Calculated properties

According to DFT-r2SCAN, Sc$_{2}$HfInB$_{4}$ (P-6m2) has a formation energy of -0.84 eV/atom.
At the HSE06+SOC level, an In$_{0.75}$Al$_{0.25}$As$_{0.25}$Sb$_{0.75}$/Al$_{0.25}$In$_{0.75}$Sb heterostructure on In$_{0.75}$Al$_{0.25}$As$_{0.25}$Sb$_{0.75}$(001) shows a CBO (second layer − the first layer) of 0.295 eV, a VBO (first layer − the second layer) of -0.159 eV, a calculated energy gap of the first layer of 0.433 eV and a calculated energy gap of the second layer of 0.569 eV.
According to r2SCAN+rVV10, InN(10-10) (P6$_{3}$mc) deposited on ZnO(11-20) (P6$_{3}$mc) has a separation work of 1.56 J/m^2, a minimum atom–atom distance between film and substrate of 1.96 angstrom and an interfacial dipole energy of -0.278 eV.
At the DFT-PBEsol level, Zr$_{6}$Ge$_{2}$B (P-62m) shows an atomic volume of 18.5 A^3/atom.
As measured, Ag on CdSe has a Schottky barrier for electrons of 0.43 eV (300 K, n-type, highest reported value). According to r2SCAN with HSE06 band edges, the CdSe(000-1)–Ag interface (remark: this method failed a lab check: a barrier's change between two contacts on one III–V crystal; this method failed a lab check: a barrier's change between two nitrides or other such compounds on Si or Ge) has an E$_{c}$ − E$_{F}$ at the interface of -0.169 eV and an E$_{F}$ − E$_{v}$ at the interface of 1.58 eV.
According to r2SCAN+rVV10, a film of rhombohedral AlF3(01-12) on rhombohedral BaSnF6(01-12) has a separation work of 1.30 J/m^2, a minimum atom–atom distance between film and substrate of 1.75 angstrom and an interfacial dipole energy of 2.21 eV.
At the r2SCAN+rVV10 level, Cm B4C(010) on I-42d CuPN2(101) shows a separation work of 3.66 J/m^2, a minimum atom–atom distance between film and substrate of 1.43 angstrom and an interfacial dipole energy of -0.249 eV.
At the DFT-PBEsol level, Ni2TiIn (Fm-3m) shows a ρ$_{calc}$ of 8.46 g/cm³, an energy relative to competing phases of 24 meV per atom and an electronic DOS g(E$_{F}$) of 0.91 per eV per atom.